First-principles data

Task: estimate the rev-vdW-DF2 result for surface decomposition of Ru(C2H5)* to Ru* + C2H5* over Ru(10-15).
Answer: d(Ru–C) at the transition state for the bond being cleaved 3.53 Å, magnitude of the imaginary vibrational wavenumber at the saddle point, slab kept rigid 138 1/cm, Bader charge on the adsorbate in the transition state (net) -0.28 e and ZPE difference between transition state and initial state 0.00 eV

Q: What does one-shot HSE06 on r2SCAN+rVV10 orbitals and geometries give for a substrate-free HfO2 film with a thickness of 8 cation layers, cut parallel to the (011) plane of the polar Pca21 crystal (polar c axis, coverage of 2 H2O per 37 Å² on each face) (remark: not checked against measurements; includes the effect of the field from its faces' net charge)?
A: The slab energy in excess of the bulk crystal and free H2O at 0 K, divided by the total area of both surfaces is 0.382 J/m2 and the energy with respect to the bulk monoclinic (P21/c) phase and isolated H2O at 0 K is 182.5 meV per cation.

Q: What does hybrid DFT (HSE06) give for a Si-for-Ce substitution (SiCe) in ceria (CeO2) (#225) (each chemical potential set to the energy per atom of the pure element) (remark: a hybrid suits this metal reservoir poorly; not checked against measurements)?
A: The E_form (E_F at midgap) is 4.89 eV, the defect charge state q (E_F at midgap) is 0.00 e, the charge-state +4 formation energy (E_F at the VB maximum) is -0.34 eV, the charge-state +3 formation energy (E_F at the VB maximum) is 0.54 eV and the charge-state 0 formation energy (E_F at the VB maximum) is 4.89 eV.

Task: estimate the B2GP-PLYP-D3(BJ)//ωB97X-D3(BJ) result for the gas-phase DI channel e⁻ + LaCl3(NH3) → 2e⁻ + LaCl2(NH3)⁺ + Cl (remark: not checked against measurements).
Answer: thermochemical threshold E_th(0 K) 10.78 eV

Task: estimate the r2SCAN-D4//PBE0-D3(BJ) result for the gas-phase reaction BiH2(OiPr) → BiH2(OH) + propene (remark: not checked against measurements).
Answer: Δ‡H at 298 K (one step) 220.1 kJ/mol

Q: What does optB88-vdW//r2SCAN+rVV10 give for the reaction Mo(CO)6 → Mo(CO)5* + CO at a full inhibitor layer of butyltrihydroxysilane (bound by Si(nBu)(OH)3 + NH2* → SiC4H11O3* + NH3; 3.4 per nm²), less one molecule per cell, on a-Si3N4 with 4.3 NH2/nm² and 4.3 NH/nm² (1.16 nm² supercell) (remark: not checked against measurements; its edge-sharing tetrahedra may be unusually reactive; one patch of a glass that a learned potential made; the reference layer relaxed to a lower form; the slab has a lower form)?
A: The reaction energy before product desorption, relative to the separated reactants is 0.56 eV and the overall energy change of reaction from isolated reactants to isolated products is 0.44 eV.

Q: What does r2SCAN + harmonic transition-state theory give for H_i diffusion in Mo2C (#60) (∥ [100], direction of lowest diffusivity, no quantum tunneling) (remark: not checked against measurements)?
A: The base-10 logarithm of the diffusivity D (m²/s) at 100 °C is -21.2, the base-10 logarithm of the diffusivity D (m²/s) at 400 °C is -14.5, the base-10 logarithm of the diffusivity D (m²/s) at 800 °C is -11.4, the activation energy for diffusion from the Arrhenius slope at 400 °C is 1.11 eV and the base-10 logarithm of the Arrhenius prefactor for diffusion in m²/s at 400 °C is -6.1.

Task: estimate the DFT (r2SCAN) result for a Si-for-Ga substitution (SiGa) in InGaZnO4 (#10) (Ga and Zn ordered in rows, charge +1, atom: Ga with 5 O at 1.87 to 2.09 Å, 3.3 Å from the defect).
Answer: net Bader charge on Ga in the ground state 1.93 e and Ga Bader charge variation ΔQ with respect to the perfect lattice 0.00 e

Task: estimate the r2SCAN+rVV10 result for a cluster of 2 Al atoms on the clean W termination of WC(0001) (minimum-energy surface-parallel geometry).
Answer: r_min(Al-Al) within the cluster 2.64 Å, d_min to surface W 2.60 Å, Hirshfeld-partitioned net spin moment on the supported cluster 0.6 μB and cluster/support interaction energy with the isolated cluster kept at its adsorbed geometry (positive for attraction) 6.17 eV

Task: estimate the TASK on r2SCAN geometries result for 3C-SiC (F-43m) with Te on 6.25% of the Si sites (3.0×10²¹ cm⁻³) (periodic array of neutral dopants, at the undoped r2SCAN lattice, no spin-orbit coupling) (remark: not checked against measurements).
Answer: Fermi energy measured from the bottom of the conduction band in the dopant-free host with as many added electrons and a uniform neutralizing background 1.538 eV

Task: estimate the transition-state theory on rev-vdW-DF2//r2SCAN+rVV10 result for MoCl5 adsorbed on a full inhibitor layer of 3-hexyne (bound by hexyne → C6H9* + ½ H2; 2.8 per nm²) on clean TiN(100) (1.78 nm² supercell) (remark: not checked against measurements; with estimated vibrations).
Answer: activation energy for molecular desorption from the Arrhenius equation at 400 °C 1.89 eV, log10[k_des,mol (s⁻¹)] at 250 °C 1.0, log10[k_des,mol (s⁻¹)] at 400 °C 5.1 and log10[k_des,mol (s⁻¹)] at 550 °C 7.7

Q: What does RPBE give for C at an interstitial site (C_i) in Al3Sc (#221) (remark: not checked against measurements)?
A: The formation energy relative to the most stable C site in the extreme Al-rich limit, where a native defect has zero formation energy is 0.00 eV, the formation energy relative to the most stable C site in the extreme Sc-rich limit, where a native defect has zero formation energy is 0.00 eV and the formation energy above that of the most favorable C site, for chemical potentials at the middle of their allowed range is 0.00 eV.

Q: What does r2SCAN ΔSCF on r2SCAN+rVV10 geometries give for an O atom (in C3H9O3Si; bonded to C and Si; accepting an H bond from O) of the adsorbed product of the step O-H* + SiPh(OMe)3 → O-Si(OMe)3* + C6H6 on amorphous SiO2 with 4.1 OH per nm² (coverage 0.69 per nm²) (remark: its lab check passed, but had no case like this; one small patch, and a learned potential made the glass; the surface is metastable, as it has a lower form; the product may have lower forms)?
A: The oxygen 1s ionisation energy referred to the adsorbate-free surface's vacuum level after calibration against a single measured line is 538.53 eV, the O 1s CLS relative to the substrate component is 0.33 eV, the O 1s core-level shift excluding final-state screening, relative to the same line of the substrate is 0.13 eV and the final-state term of ΔE_B(O 1s) relative to the substrate peak is 0.20 eV.

Task: estimate the r2SCAN with HSE06 band edges result for a Ge-for-C substitution (GeC) in 4H-SiC (#186) (site 2b, first coordination shell 4 × Si, average site–Si distance 1.88 Å) (remark: such peaks were too low in GaN).
Answer: emission peak energy for radiative electron capture in charge state +1 2.22 eV

Q: What does DFT-PBEsol give for the Σ11 (554)/(-1-18)[1-10] asymmetric tilt grain boundary in bcc Mo (remark: not checked against measurements)?
A: The separation work is 4.84 J/m2.

Q: What does DFT (r2SCAN) give for an O atom (bonded to 3 Ga; 2.70 Å from the defect) at an O vacancy holding one H (charge -1; as H on metal; the missing O was bonded to 3 Ga; nearest metals Ga at 1.3 Å, Ga at 1.6 Å, Ga at 2.6 Å, Ga at 3.5 Å and Ga at 3.5 Å) in amorphous form of Ga2O3 (remark: such values missed their lab check; a learned potential made the glass; metals trap two of the electrons, and in HSE06 such forms are almost never as stable as charge +1)?
A: The ¹⁷O NMR quadrupolar coupling parameter C_Q is 5.07 MHz and the quadrupolar asymmetry parameter η_Q is 0.42.

Task: estimate the DLPNO-CCSD(T)/CBS//B3LYP-D4 plus ωB97M-V/SMD solvation with no outer waters and a literature proton hydration energy result for the acid–base equilibrium HS2O3⁻ ⇌ H⁺ + S2O3²⁻ in aqueous medium (ligand, in any protonation state: thiosulfate) (remark: the same calculation in ωB97M-V/SMD missed its lab check; the method's mean absolute error on like measurements is 3.2 log units).
Answer: dissociation constant (pKa, 25 °C) 9.7

Task: estimate the RPBE ΔSCF on r2SCAN+rVV10 geometries result for an In atom (in CH3In; bonded to C, and to 3 Rh of the surface) of reacted InMe3 (split into CH3In (on Rh) and 2 × CH3 (on Rh)) on pristine Rh(111) (surface concentration Γ = 1.01 nm⁻²) (remark: its lab check passed, but had no case like this; its calibration, in a metal, may not carry over; other products may be lower).
Answer: binding energy E_b of the indium 3d5/2 level with respect to the Fermi energy after calibration to one experimental line 443.72 eV

Task: estimate the r2SCAN+rVV10 + SOC result for S adatom on freestanding monolayer 1T-ZrS2 (remark: one charge is never the lowest in HSE06 (negative U); such values missed their lab check).
Answer: (+2/+1) double donor level above the valence band 0.05 eV, (+2/+1) double donor level below the conduction band 1.45 eV, position of the +2/+1 defect transition level relative to E_vac -6.71 eV, (+1/0) donor level above the valence band -0.13 eV, (+1/0) donor level below the conduction band 1.63 eV and position of the +1/0 defect transition level relative to E_vac -6.89 eV

Task: estimate the PBE0-D3(BJ)//ωB97X-D3(BJ) result for gaseous BCl2(NHtBu) (name: (tert-butylamino)dichloroborane) (remark: not checked against measurements; the ion is at best metastable).
Answer: anion VDE 1.17 eV

Q: What does DFT (r2SCAN) give for an O atom (bonded to 2 In and 1 Ga; 2.87 Å from the defect) at interstitial H (charge -1; as H on metal; nearest metals Ga at 1.8 Å, In at 2.0 Å, In at 2.7 Å, In at 3.1 Å and In at 3.4 Å) in amorphous In-Ga oxide (In:Ga = 1:1) (remark: not checked against measurements; a learned potential made the glass; usually not the lowest form at this charge; includes a lasting rearrangement of the glass; without the cell's charged background, about 0.2 eV higher per unit of positive charge; with the core hole its sign may differ)?
A: The initial-state ΔBE(O 1s) vs. the O mean in the defect-free film is -0.27 eV and the ΔE_B(O 1s, initial state) with respect to the same site in the defect-free cell is 0.09 eV.

Q: What does a collision-limit estimate on ωB97M(2)//PBE0-D3(BJ) give for the gas-phase reaction Co(CO)2(NO)(N2) → Co(CO)2(NO) + N2 (remark: not checked against measurements; the functionals disagree widely)?
A: The log10 of an upper bound on the high-pressure rate constant in s⁻¹ at 200 °C is 4.7, the log10 of an upper bound on the high-pressure rate constant in s⁻¹ at 300 °C is 6.9 and the log10 of an upper bound on the high-pressure rate constant in s⁻¹ at 400 °C is 8.5.

Task: estimate the HSE06 on r2SCAN geometries result for a Zn atom (bonded to 5 O at 1.93 to 2.23 Å) in amorphous oxide with a metal composition of In:Ga:Zn = 2:1:2 (quenched sample no. 3, free of defects) (remark: such values missed their lab check; a learned potential made the glass).
Answer: ⁶⁷Zn C_Q 35.6 MHz

Task: estimate the PBE0-D3(BJ)//ωB97X-D3(BJ) result for the gas-phase dissociation InMe2Ph → InMePh + CH3 (remark: not checked against measurements).
Answer: dissociation energy at 0 K 2.64 eV